Calculated properties

r²SCAN run on (110)-oriented Cd₂GeSiP₄ surface (space group I4̄) finished: surface energy σ = 0.8 J/m2
r2SCAN+rVV10 run on (001)-oriented AlCl₃ surface (space group C2/m) finished: surface energy σ = 0.1 J/m2
r²SCAN run on NaPbF3 (space group Pnma), (100) surface finished: surface energy σ = 0.3 J/m2
r²SCAN run on (201)-oriented Y₄ZrN₅ surface (space group C2/m) finished: surface energy σ = 1.6 J/m2